DFT results

Formula, Symmetry, Functional, Lattice constant a [Å], Lattice constant c [Å], Density [g/cm³], Mean distance to the nearest neighbour [Å]
ScGe2TaO8, I-4, r²SCAN, 4.796, 10.43, 6.912, 1.823